Simulation summary

Formula; System; Theory; Remark; Result
bare Co(0001); "surface Co atom (bonded to 9 Co, and to 2 C of the adsorbate; 0.1 Å above the adsorbate-free surface's top heavy atom; one of 3 alike) beside intact adsorbed thiophene, coverage 1.19 per nm²"; RPBE ΔSCF on r2SCAN+rVV10 geometries; "its lab check passed, but had no case like this; its calibration, in a metal, may not carry over; at best metastable, as a reacted form is lower; about the mean of a spin-split line"; core-level Co 2p3/2 binding energy (from the Fermi level, calibrated to one measured line) 778.24 eV
pristine ruthenium (0001) substrate; Co atom (bonded to 3 C and N, and to 2 Ru of the surface) of intact adsorbed Co(CO)3(NO), surface coverage 0.99 nm⁻²; PBEsol ΔSCF on r2SCAN+rVV10 geometries; "its lab check passed, but had no case like this; partly dissociated, with a bond stretched by over 18%; its calibration, in a metal, may not carry over; less sure for a transition metal in a compound"; core-level Co 2p3/2 binding energy (from the Fermi level, calibrated to one measured line) 779.22 eV
bare CoSi2(111), ending in a Si-Co-Si trilayer; "surface Co atom (bonded to 7 Si, and to Hf of the adsorbate; 0.6 Å below the adsorbate-free surface's top heavy atom; one of 3 alike) beside reacted HfI4 (split into HfI3 (on Co and Si) and I (on Co and Si)), coverage 0.91 per nm²"; RPBE ΔSCF on r2SCAN+rVV10 geometries; "its lab check passed, but had no case like this; its calibration, in a metal, may not carry over; other products may be lower"; core-level Co 2p3/2 binding energy (from the Fermi level, calibrated to one measured line) 778.50 eV
hydroxyl-covered (0001) face of alpha-Al2O3 bearing 15.3 bridged OH groups per square nanometre; "Co atom (in C5H5Co; bonded to 5 C, and to 3 O of the surface) of the adsorbed product of the step O-H* + CoCp2 → O-Co(C5H5)* + CpH, surface coverage 0.73 nm⁻²"; HSE06 ΔSCF on r2SCAN+rVV10 geometries; "its lab check passed, but had no case like this; the program warned about the relaxation's electronic state; its calibration, in a metal, may not carry over; the product may have lower forms; less sure, as electrons probably drifted into a level that the hole pulls down; about the mean of a spin-split line; functionals disagree widely; less sure for a transition metal in a compound"; core-level Co 2p3/2 binding energy (from the vacuum level of the adsorbate-free surface, calibrated to one measured line) 785.23 eV
pristine aluminum (111) substrate; "Co atom (in C12H10Co2O6; bonded to 5 C and Co, and to Al of the surface; one of 2 alike) of reacted dicobalt hexacarbonyl tert-butylacetylene (rearranged), surface coverage 0.91 nm⁻²"; PBEsol ΔSCF on r2SCAN+rVV10 geometries; "its lab check passed, but had no case like this; its calibration, in a metal, may not carry over; other products may be lower; less sure for a transition metal in a compound"; core-level Co 2p3/2 binding energy (from the Fermi level, calibrated to one measured line) 780.11 eV